Relaxed structures from a DFT study of Sc on Al's site near the interface of amorphous Al2O3 on amorphous InGaZnO4

They can include metastable forms and reference structures, such as a clean host or a free molecule. Learned potentials proposed many of the starting structures, and made any amorphous part.

A periodic cell (Al103Ga40In40O316ScZn40), relaxed in HSE06:
540
Lattice="11 11 0 -11 11 0 0 0 25.6374" pbc="T T T"
O -3.424 9.462 0.224
O 7.673 9.592 0.188
O 0.263 9.904 0.224
O 0.294 20.915 0.222
Ga -2.711 3.744 0.295
Ga -2.691 14.756 0.292
In 2.539 3.9 0.481
In 2.582 14.953 0.467
O -5.306 7.185 0.621
Zn 6.905 11.277 0.628
Zn -4.082 11.232 0.655
Zn -7.447 11.543 0.667
Zn 3.547 11.539 0.654
O 5.66 7.095 0.847
In -1.561 20.106 1.048
O -2.051 5.321 1.075
In 3.522 7.444 1.102
In -7.42 7.516 1.057
O 1.357 7.702 1.134
In -1.594 9.071 1.051
O -2.034 16.329 1.083
Ga 5.682 16.309 1.071
In -0.05 17.14 1.141
O 1.408 18.711 1.116
In -0.073 6.12 1.155
O -5.186 14.21 1.194
O 5.85 14.248 1.179
Ga -5.374 16.22 1.15
O 3.765 5.327 1.332
O 3.83 16.396 1.275
O -1.948 2.673 1.615
Zn -0.044 2.878 1.63
O -7.648 9.808 1.577
O 3.337 9.8 1.566
O -7.954 13.187 1.649
O 3.057 13.217 1.619
O -1.922 13.688 1.608
Zn -0.011 13.89 1.597
O 0.371 0.956 1.725
O 0.386 11.958 1.712
Zn -9.524 9.635 1.825
Zn 1.462 9.648 1.816
O 0.873 4.465 2.202
O 0.907 15.478 2.179
O -5.183 11.282 2.327
O 5.806 11.294 2.301
O -1.354 7.525 2.522
O 8.831 10.539 2.543
O -2.193 10.562 2.478
O -1.333 18.535 2.503
Ga -5.189 13.097 2.593
Ga 5.807 13.109 2.561
O -4.631 5.573 2.861
Zn -2.572 5.789 2.938
O -4.638 16.495 2.927
Zn -2.566 16.787 2.939
O -6.706 7.699 3.066
O 4.234 7.685 3.106
Ga -0.627 11.29 3.075
Ga 10.388 11.285 3.112
In 4.259 9.865 3.448
Ga -8.161 13.008 3.447
Ga 2.842 13.019 3.417
Zn -2.16 2.845 3.527
O 0.407 9.718 3.485
In -6.726 9.872 3.463
Zn -2.145 13.854 3.515
O 0.432 20.715 3.493
O 1.056 6.703 3.73
O 1.07 17.711 3.708
O -3.827 13.042 3.826
O 7.151 13.042 3.824
Ga -0.258 7.97 3.95
O -6.404 13.644 3.903
O 4.596 13.66 3.875
Ga -0.25 18.97 3.941
Ga 1.334 4.859 3.979
Zn -6.032 15.654 4.049
Zn 4.998 15.666 3.985
Ga 1.352 15.867 3.96
In -3.619 10.9 4.127
In 7.378 10.892 4.129
O -8.095 11.333 4.133
O 2.896 11.34 4.099
O -1.713 4.539 4.265
Zn 2.856 7.11 4.33
In -4.991 7.323 4.288
In 5.992 7.306 4.268
O -1.703 15.543 4.271
Zn 2.887 18.108 4.261
O 1.637 2.995 4.375
O -4.97 9.378 4.404
O 6.024 9.365 4.364
O 1.643 14.001 4.359
O -0.881 1.453 4.505
O -0.879 12.449 4.478
O 3.188 5.17 4.606
O 3.213 16.174 4.562
O -3.113 6.896 5.009
Zn -9.382 10.162 5.047
Zn 1.606 10.187 5.03
O -3.124 17.894 5.001
O -8.02 8.816 5.13
O 2.961 8.839 5.157
O -2.257 10.069 5.501
O 8.729 10.07 5.531
Ga -5.321 13.383 5.535
Ga 5.698 13.389 5.499
O 6.168 15.193 5.531
O -4.848 15.18 5.575
Zn 0.118 2.945 5.685
O -0.384 8.113 5.745
Zn 0.126 13.961 5.67
O -0.386 19.11 5.733
O 0.831 4.897 5.901
O -4.451 11.853 5.938
O 6.55 11.851 5.933
O 0.857 15.908 5.882
In -2.764 5.003 5.96
In -2.77 16.003 5.956
O -5.944 6.835 6.127
O 5.046 6.834 6.123
In 2.764 4.032 6.405
In 2.786 15.03 6.369
In -1.229 11.538 6.478
In 9.764 11.53 6.508
In -2.358 8.227 6.563
O -6.885 13.315 6.608
O 4.133 13.316 6.585
In -2.362 19.22 6.562
Zn 0.266 6.542 6.723
O -10.178 10.732 6.734
O 0.817 10.738 6.728
Zn 0.274 17.543 6.708
In -7.133 8.29 6.939
In 3.878 8.302 6.946
O -1.27 13.595 7.031
O -1.278 2.59 7.053
Zn -8.274 11.931 7.131
Zn 2.737 11.94 7.129
O 1.477 2.528 7.206
O 1.489 13.533 7.188
O -6.855 10.386 7.305
O 4.151 10.398 7.314
Zn -5.37 5.393 7.386
O -1.621 6.312 7.372
Zn -5.377 16.39 7.389
O -1.614 17.309 7.363
O 1.721 7.694 7.621
O 1.726 18.697 7.613
In -4.635 10.812 7.675
In 6.371 10.817 7.677
O -3.573 4.433 7.792
O -3.942 8.813 7.812
O 7.046 8.807 7.808
O -3.566 15.437 7.795
Ga 0.82 9.311 7.923
Ga 0.815 20.307 7.932
O 3.979 4.493 8.023
O 3.985 15.494 7.998
O -2.565 11.422 8.139
O 8.433 11.417 8.17
In -2.913 13.555 8.498
In 8.086 13.559 8.521
Ga -6.593 13.714 8.573
Ga 4.416 13.721 8.552
O -0.865 9.07 8.668
O -4.919 12.89 8.657
O 6.082 12.887 8.651
O -0.867 20.063 8.666
In 0.235 3.019 8.829
In 0.25 14.02 8.818
Zn -2.449 5.517 9.017
O -6.802 8.324 9.033
O 4.193 8.329 9.039
Zn -2.437 16.513 9.011
O -7.665 12.161 9.127
O 3.333 12.177 9.132
Ga -7.114 10.218 9.197
Ga 3.884 10.226 9.204
O -5.083 6.113 9.28
O 5.909 6.112 9.277
O -9.025 9.768 9.36
O 1.973 9.776 9.356
O -0.035 1.095 9.571
O -1.565 3.798 9.645
Zn 2.247 7.594 9.583
In -4.702 8.139 9.648
In 6.293 8.136 9.646
O -0.033 12.103 9.574
O -1.565 14.782 9.626
Zn 2.257 18.602 9.58
O -5.298 10.379 9.787
O 5.7 10.382 9.796
O 1.66 3.9 10.027
In -1.627 10.911 9.964
In 9.365 10.926 10.006
O 1.684 14.905 10.003
O -2.675 7.064 10.232
Ga -1.015 7.911 10.164
Zn -9.33 11.512 10.154
Zn 1.666 11.51 10.168
O -2.671 18.052 10.229
Ga -1.015 18.908 10.159
Ga 4.69 5.294 10.365
O 0.481 6.927 10.408
O -6.49 14.435 10.384
O 4.53 14.439 10.368
Ga 4.706 16.296 10.377
O 0.492 17.936 10.404
Zn -4.86 12.231 10.556
Zn 6.136 12.243 10.553
O -2.908 12.479 10.589
O 8.088 12.507 10.599
O 3.213 6.43 10.771
O 3.22 17.433 10.772
Ga 2.86 3.029 11.203
Ga 2.878 14.023 11.173
O -1.252 9.382 11.323
O -1.259 20.369 11.325
In 1.185 5.328 11.616
In 1.235 16.348 11.594
In -1.807 2.846 11.747
O -8.816 12.418 11.729
O 2.178 12.434 11.735
In -1.819 13.836 11.712
O -7.613 9.364 11.867
O 3.383 9.37 11.861
O -5.555 5.938 12.035
O 5.442 5.933 12.026
Zn -3.453 6.274 11.98
Ga -6.77 7.524 11.993
Ga 4.222 7.52 11.986
O -5.103 8.49 11.962
O 5.893 8.483 11.957
Zn -3.463 17.264 11.97
O -5.728 12.217 12.249
O 5.255 12.216 12.239
O -0.068 14.728 12.182
O -0.056 3.694 12.272
O -2.886 4.52 12.404
Zn -6.006 10.334 12.429
Zn 5.002 10.329 12.412
O -2.872 15.514 12.407
O 2.836 4.269 12.527
O 2.858 15.264 12.499
O -0.868 1.085 12.798
O -0.848 12.147 12.833
Ga 0.952 1.267 13.074
Ga -1.202 8.936 13.119
Ga 0.976 12.304 13.109
Ga -1.206 19.924 13.122
O -2.697 7.755 13.219
O -2.704 18.744 13.22
Ga -8.714 9.108 13.348
Ga 2.291 9.125 13.349
Zn 4.357 4.903 13.44
O 0.552 8.289 13.44
Zn 4.357 15.899 13.446
O 0.547 19.261 13.437
O 3.272 7.362 13.524
O 3.27 18.353 13.526
O 0.587 5.621 13.654
Ga -5.053 13.044 13.706
Ga 5.944 13.035 13.691
O 0.633 16.591 13.673
Ga -4.305 8.44 13.77
Ga 6.686 8.43 13.767
O -3.202 13.197 13.816
O 7.794 13.183 13.78
O -9.466 10.745 13.931
O 1.547 10.772 13.941
Al 0.009 14.996 13.931
O -5.12 14.845 14.022
O 5.878 14.836 14.028
Al 0.065 4 14.059
Al -3.241 4.056 14.066
O -4.746 10.189 14.081
O 6.251 10.18 14.076
Al -3.237 15.063 14.072
O 1.02 2.539 14.345
O 1.024 13.629 14.353
O -1.507 9.935 14.607
O 9.493 9.927 14.61
Al 0.655 6.987 14.663
Al 0.663 17.969 14.67
O -1.551 3.813 14.848
In -1.693 12.058 14.808
In 9.311 12.061 14.792
O -1.52 14.873 14.849
O -3.518 5.58 15.042
O -7.882 9.232 15.119
O 3.117 9.234 15.119
O -3.528 16.576 15.052
O -5.246 7.611 15.225
O 5.75 7.605 15.228
Al -7.34 7.512 15.337
Al 3.652 7.509 15.335
O 4.134 5.699 15.356
O 5.324 12.448 15.372
O -5.676 12.452 15.385
O 4.148 16.704 15.357
O -0.789 7.241 15.622
O -0.789 18.227 15.615
Al -9.045 10.437 15.671
Al 1.962 10.444 15.68
Al -4.808 10.934 15.679
Al 6.19 10.929 15.674
Al -5.152 5.692 15.83
O 1.984 6.776 15.755
Al -5.166 16.685 15.836
O 1.992 17.772 15.764
O 3.083 3.406 15.853
O 3.086 14.417 15.853
Al 1.417 2.528 16.093
O 0.678 4.27 16.112
Al 2.461 5.052 16.097
Al -2.353 6.495 16.062
Al -1.161 8.975 16.073
Al 1.407 13.547 16.113
Al 2.494 16.063 16.128
Al -2.351 17.483 16.064
Al -1.157 19.963 16.068
O -3.17 11.307 16.233
O 7.829 11.316 16.218
O -8.751 12.001 16.322
O 2.247 12.018 16.31
O -2.804 8.248 16.368
O 8.201 8.237 16.381
O 0.475 9.668 16.381
O -0.465 12.884 16.426
Al -6.398 13.757 16.429
Al 4.614 13.767 16.407
O 0.711 15.276 16.365
O 0.476 20.657 16.385
O -0.461 1.875 16.461
Al -1.16 3.578 16.664
Al -1.154 14.581 16.677
O 5.54 9.749 16.799
O -5.457 9.758 16.802
O -5.249 15.097 16.785
O 5.767 15.103 16.776
Al -4.482 8.222 16.934
Al 6.517 8.213 16.935
O -2.057 5.144 17.198
O -2.92 13.803 17.229
O 8.091 13.807 17.243
O -2.076 16.138 17.208
O -7.016 7.678 17.296
O 3.964 7.67 17.298
O -4.33 6.394 17.363
O -4.349 17.389 17.371
Al -3.699 4.32 17.62
Al -3.712 15.312 17.623
O -8.266 10.164 17.701
O 2.732 10.172 17.686
Al 4.195 9.315 17.847
Al -3.093 12.154 17.78
Al 7.911 12.152 17.77
O 2.53 5.216 17.866
Al -6.797 9.323 17.85
O -6.705 12.93 17.942
O 4.313 12.936 17.916
O 2.599 16.231 17.892
O 1.544 2.579 18.072
Al 0.986 9.582 18.09
Al 2.647 12.064 18.141
O 1.541 13.551 18.098
Al 0.994 20.58 18.096
Al -8.364 12.052 18.156
Al 2.74 6.88 18.338
Al 2.762 17.897 18.346
O -0.671 3.515 18.501
O -0.704 14.491 18.517
Al 1.123 15.33 18.492
Al -0.107 1.793 18.644
Al 1.163 4.307 18.637
O 1.383 7.952 18.576
O -0.811 9.086 18.551
O 6.497 11.533 18.639
O 1.389 18.947 18.571
O -0.801 20.09 18.567
O -4.255 8.499 18.715
O 6.726 8.491 18.72
O -4.509 11.548 18.656
O -1.665 11.807 18.749
Al -0.103 12.791 18.686
O -10.128 11.207 18.834
O 9.333 11.812 18.75
O 0.097 16.759 18.832
O 0.13 5.747 18.908
O 0.865 11.189 18.853
Al -3.785 6.788 19.141
Al -3.797 17.781 19.149
Al -1.534 5.049 19.209
Al -1.541 16.047 19.201
O -3.525 4.746 19.326
O -2.049 6.832 19.323
Al -0.301 7.438 19.276
O -3.545 15.737 19.332
O -2.063 17.832 19.337
Al -0.304 18.431 19.266
Al -5.888 12.506 19.483
Al 5.134 12.516 19.453
O -6.438 9.356 19.631
O 4.548 9.357 19.635
Al -1.513 10.296 19.648
Al 9.49 10.303 19.651
Al -4.614 9.975 19.792
Al 6.383 9.97 19.788
O 3.478 6.735 19.941
O -7.658 11.873 19.897
O 3.358 11.901 19.864
O 3.488 17.765 19.954
O 1.908 4.24 20.343
O -5.031 6.394 20.349
O 1.827 15.287 20.302
O 5.961 6.395 20.37
O 6.008 13.808 20.43
O 0.455 1.919 20.451
O -3 10.178 20.502
O 7.999 10.168 20.494
O 0.44 12.895 20.467
O -5.048 13.818 20.469
Al -6.134 7.77 20.744
Al 4.852 7.776 20.738
Al -10.027 11.202 20.72
Al 0.957 11.181 20.734
O -8.949 9.753 20.839
Al -4.832 15.629 20.786
Al 6.163 15.628 20.771
O -1.23 4.71 20.941
O 2.075 9.761 20.861
Al 3.753 10.504 20.926
O -5.42 11.359 20.887
O 5.584 11.364 20.868
O -1.219 15.706 20.924
O 0.098 7.483 21.004
Al -7.252 10.444 20.955
Al 2.959 16.466 21.013
O 0.13 18.449 20.986
Al 2.954 5.487 21.065
O -0.563 10.344 21.087
O -0.561 21.38 21.087
Al 1.305 14.02 21.424
Al 1.305 3.009 21.47
O -4.788 8.79 21.452
O 6.198 8.801 21.464
O 4.38 15.553 21.595
O 4.389 4.639 21.723
Al 0.049 5.786 21.801
Al 1.652 8.169 21.771
Al -4.404 12.668 21.815
Al 6.619 12.677 21.782
Al 0.118 16.741 21.768
Al 1.669 19.163 21.756
O 3.602 8.2 22.004
O -7.372 8.3 21.991
O 1.811 6.28 22.143
Al -3.404 9.629 22.129
Al 7.601 9.634 22.126
O 1.871 17.282 22.137
O -2.734 13.336 22.237
O 8.269 13.36 22.232
O -3.818 4.851 22.296
O -3.794 15.829 22.287
Al -2.129 4.204 22.388
Al -2.096 15.183 22.372
O -9.995 11.458 22.533
O 0.973 11.451 22.542
O -8.307 13.456 22.493
O 2.675 13.469 22.469
O 0.443 3.981 22.631
O 0.451 14.954 22.612
O 3.837 11.003 22.701
O -7.131 10.942 22.756
Al -0.403 10.228 22.878
Al -6.858 14.356 22.921
Al 4.138 14.357 22.88
Al -0.391 21.239 22.87
O -1.95 9.072 22.991
O 9.059 9.061 22.98
O -3.999 11.114 23.007
O 7.018 11.137 22.99
O -1.219 5.938 23.081
O -5.393 13.389 23.129
O 5.587 13.352 23.097
O -1.083 16.9 23.085
O 0.757 8.842 23.277
Al -8.53 11.856 23.3
Al 2.435 11.878 23.289
O 0.755 19.839 23.261
O -5.967 6.473 23.547
Al -6.846 7.939 23.614
Al 4.117 8.021 23.645
Al -4.433 5.765 23.693
Al -5.644 10.853 23.726
Al 5.327 10.984 23.68
Al -4.363 16.71 23.71
Al -1.607 18.432 23.716
O 5.229 6.696 23.784
Al -1.726 7.458 23.756
Al 8.688 12.715 23.846
Al -2.31 12.715 23.861
O -1.689 3.544 24.191
O -3.422 7.157 24.184
O -5.627 9.144 24.236
O 5.205 9.317 24.227
O -1.022 11.521 24.18
O 9.997 11.539 24.169
O -1.694 14.543 24.185
O -3.231 17.976 24.157
Al 0.089 3.931 24.319
Al 0.094 14.951 24.3
O 4.063 14.508 24.642
O -6.947 14.482 24.681
O 2.801 7.994 24.78
O 2.842 19.062 24.751
O 2.135 11.546 24.95
Al 1.025 8.377 25.015
O -8.854 11.555 24.96
Al -5.275 13.666 25.021
Al 5.712 13.7 25.013
Al 1.06 19.395 25.004
O -4.335 4.605 25.074
Sc 6.518 8.147 25.143
O -4.343 15.544 25.089
O 0.979 5.127 25.225
O -0.747 7.654 25.225
Al -4.441 8.221 25.18
O -5.802 11.821 25.219
O 5.182 11.893 25.216
O -3.495 12.951 25.182
O 7.497 12.994 25.153
O 1.007 16.127 25.215
O -0.688 18.664 25.223
O 0.576 2.577 25.34
O 0.554 13.574 25.31
Al 0.438 0.745 25.492
Al 0.426 11.743 25.48
